Calculated properties

* Bi₂SeTe₂, two-dimensional crystal: WC calculated smallest direct gap 1.269 eV
* Sr₂CaRu₃O₉ (space group P4/mmm): SevenNet-l3i5 (machine-learned potential) (remark: without LO-TO splitting) highest zone-center phonon frequency 643 cm-1
* ordered Mg₀.₂₅Cd₀.₂₅Zn₀.₅O (space group Cm), -1.5% axial strain in the [010] direction: PET-OMat-S (machine-learned potential) energy relative to the unstrained cell 1.005 meV/atom, uniaxial stress, positive in tension -1.591 GPa
* InCu₇O₄ (space group C2/m): DFT-PBEsol bulk modulus 90 GPa
* VMo₂C₃ (space group P6̄m2): SevenNet-l3i5 (machine-learned potential) elastic constant C44 142.2 GPa, Poisson's ratio (Hill average) 0.301, longitudinal speed of sound in a polycrystal 8.556 km/s, transverse speed of sound in a polycrystal 4.563 km/s, elastic Debye temperature 702.8 K
* ordered PbZr₀.₅Ti₀.₅O₃ (space group Pmm2), -1.6% (001) biaxial strain: SevenNet-l3i5+D3(BJ) (machine-learned potential) energy relative to the unstrained cell 3.526 meV/atom, mean in-plane stress, positive in tension -2.351 GPa
* AlN: DFT-PBE calculated smallest direct gap 4.009 eV; vs experiment: band gap = 6.2 eV (adamantine, 300 K)
* cubic SrTiO3 (space group Pm-3m): DFT-HSE06 calculated band gap 3.16 eV; vs experiment: band gap = 3.2 eV (298 K)
* SnSSe (space group Cm): SevenNet-l3i5+D3(BJ) (machine-learned potential) energy relative to the Cm order with 50% unlike pairs 3.341 meV/atom
* YSc₂GaN₄ (space group R3̄m): MACE-MPA-0 (machine-learned potential) lowest optical phonon at the zone centre (negative if imaginary) 77.94 cm⁻¹
* B1 TaC: r²SCAN+D3(BJ)-ATM formation energy -0.75 eV/atom; vs experiment: formation enthalpy = -143.6 kJ/mol (298 K)
* WPF (space group P6̄m2), P = 3 GPa: DFT (LDA) volume 13.5 Å³/atom